Computed values

the aqueous reaction H2O2 + Si(OH)3(OSiF3) → SiF3(OOH) + Si(OH)4, undissociated molecules at 1 mol/L in pure water, no explicit solvent
functional: ωB97M-V/SMD//B3LYP-D4
remark: checked against only a few measurements
ΔrG(25 °C): 40.4 kJ mol⁻¹
electronic energy of reaction: 45.0 kJ mol⁻¹

the gas-phase dissociative ionization e⁻ + Me2NNH2 → (CH3)2NNH + H⁺ + 2 e⁻, parent molecule: 1,1-dimethylhydrazine
functional: ωB97M-V//ωB97X-D3(BJ)
0 K thermochemical threshold energy: 16.82 eV

corundum-type gallium oxide, Sb_Ga, neutral
functional: r2SCAN
Sb off-site displacement Δr: 0.18 Å

hydrogenated amorphous silicon carbide (SiC:H) with 42% H (modelled as Si40C44H60), reaction Si-C + NH3 → Si-NH2 + H-C of one molecule with one Si-C bond, at one 1.92 Å bond picked for a low transition state, with the attacked Si bonded to 1 H and 3 C, and the leaving C to 4 Si at angles of 82°, 110° and 130° to the bond
functional: r2SCAN+rVV10
remark: this method missed its lab check on reaction energies; the glass is a bond-switching model; the molecule falls apart with no barrier
energy of reaction from the separated gas molecule and glass, negative when energetically favored: -0.48 eV

amorphous InGaZnO4 cooled from the melt at 270 K/ps, H atom (of a hydroxyl; nearest O at 0.971 and 1.97 Å; its O has Ga at 1.92 Å (which has 5 O), Zn at 2.01 Å (4 O), In at 2.50 Å (5 O)) at interstitial H (charge -1; as a hydroxyl; nearest metals Zn at 2.4 Å, Ga at 2.4 Å, Ga at 2.5 Å, In at 2.7 Å and Zn at 2.7 Å)
functional: LAK on r2SCAN geometries
remark: such values missed their lab check, which had only other elements; a learned potential made the glass; the structure isn't a minimum in HSE06; it may ionize in a larger cell; metals trap two of the electrons, and in HSE06 such forms are almost never as stable as charge +1
²H quadrupole coupling C_Q (eQV_zz/h): 0.278 MHz
quadrupolar asymmetry: 0.05

BCl3 adsorbed on the Rh(111) surface
functional: optB88-vdW//rev-vdW-DF2
remark: the same calculation in rev-vdW-DF2 missed its lab check on binding energies
Gibbs adsorption energy within the harmonic approximation at 200 °C and 10 Pa: -0.18 eV
Gibbs adsorption energy within the harmonic approximation at 300 °C and 10 Pa: 0.06 eV
Gibbs adsorption energy within the harmonic approximation at 400 °C and 10 Pa: 0.30 eV

gas-phase dissociation SbCl2(NHMe) → SbCl2 + NHMe
functional: CCSD(T)//ωB97X-D3(BJ)
remark: not checked against measurements
BDE at 0 K: 2.70 eV

cristobalite-like germanium diselenide (I-42d), Sn_Se, with the pure elements as reservoirs
functional: r2SCAN+rVV10 with HSE06 band edges
remark: not converged with the cell's size; not checked against measurements
E_form (EF at midgap): 1.16 eV
equilibrium charge state for a mid-gap Fermi level: 0.00 e

the reaction Ti(N(CH3)2)2Cl2* → Ti(CH3NCH2)(N(CH3)2)Cl2* + H* on Al-terminated Al3Ti(110)
functional: rev-vdW-DF2
remark: this method missed its lab check
forward activation barrier from the adsorbed reactant: 1.61 eV
transition-state energy referenced to the vapour-phase reactant: -0.57 eV

isolated neutral Na–Tl atom pair, lowest electronic state found, positive if the Tl end is positive
functional: scalar-relativistic r2SCAN
dipole moment at R = 2 Å: -1.71 D
dipole moment at R = 2.2 Å: -2.42 D
dipole moment at R = 2.4 Å: -2.97 D
dipole moment at R = 2.6 Å: -3.39 D
dipole moment at R = 2.8 Å: -3.68 D

intermediate of the gas-phase oxidative addition NbCp(CO)3 + H2 → NbH2Cp(CO)3, singlet, with both the old and the new bonds
functional: ωB97X-D3(BJ)
length of the hydrogen–hydrogen bond that breaks during the reaction: 0.84 Å
MBO of the breaking H–H bond: 0.66
Nb–H distance (bond formed in the reaction): 1.94 Å
Nb-H MBO (bond formed on reaction): 0.26

aqueous conversion of [VO2(H2O)4]⁺ (distorted octahedral, singlet) to [VO(OH)2(H2O)]⁺ (tetrahedral, singlet), balanced by liquid water
functional: ωB97M-V/SMD//B3LYP-D4 with no outer waters
remark: not checked against measurements
standard ΔG at 25 °C: 14.8 kJ mol⁻¹